monoclinic zinc tungstate by G0W0 with the Bethe-Salpeter equation (from r2SCAN) -> theoretical G0W0+BSE optical gap 4.11 eV, lowest direct exciton energy (G0W0+BSE) 4.11 eV, theoretical binding energy of the exciton associated with the optical gap 0.46 eV
monoclinic NiBa2H6 in No. 12 by G0W0 with the Bethe-Salpeter equation (from r2SCAN) -> theoretical G0W0+BSE optical gap 2.24 eV, lowest direct exciton energy (G0W0+BSE) 2.30 eV, theoretical binding energy of the exciton associated with the optical gap 0.74 eV
tetragonal KPHF5 in No. 129 by G0W0 with the Bethe-Salpeter equation (from r2SCAN) -> theoretical G0W0+BSE optical gap 10.18 eV, lowest direct exciton energy (G0W0+BSE) 10.22 eV, theoretical binding energy of the exciton associated with the optical gap 2.44 eV
cubic AlLiC in No. 216 by G0W0 with the Wannier-Mott model (from r2SCAN) (remark: estimated for the indirect exciton, with the direct one at 4.52 eV, and with the binding by the Wannier-Mott model) -> theoretical G0W0+BSE optical gap 1.80 eV
tetragonal selenium dioxide in No. 135 by G0W0 with the Bethe-Salpeter equation (from r2SCAN) (remark: estimated for the indirect exciton, with the direct one at 5.06 eV) -> theoretical G0W0+BSE optical gap 4.69 eV
K2HfAs2O6 in R-3m by G0W0 with the Bethe-Salpeter equation (from r2SCAN) (remark: estimated for the indirect exciton, with the direct one at 5.44 eV) -> theoretical G0W0+BSE optical gap 5.02 eV
Cs2Se3 in Cmc21 by G0W0 with the Bethe-Salpeter equation (from r2SCAN) -> theoretical G0W0+BSE optical gap 1.78 eV, lowest direct exciton energy (G0W0+BSE) 1.84 eV, theoretical binding energy of the exciton associated with the optical gap 0.50 eV
cubic InCsSiF6 in No. 216 by G0W0 with the Bethe-Salpeter equation (from r2SCAN) (remark: estimated for the indirect exciton, with the direct one at 7.01 eV) -> theoretical G0W0+BSE optical gap 6.80 eV
trigonal RhMgKF6 in No. 149 by G0W0 with the Bethe-Salpeter equation (from r2SCAN) -> theoretical G0W0+BSE optical gap 1.64 eV, lowest direct exciton energy (G0W0+BSE) 1.66 eV, theoretical binding energy of the exciton associated with the optical gap 5.01 eV
orthorhombic Nb3Pb2TlO10 in No. 26 by G0W0 with the Bethe-Salpeter equation (from r2SCAN) (remark: estimated for the indirect exciton, with the direct one at 3.34 eV) -> theoretical G0W0+BSE optical gap 2.76 eV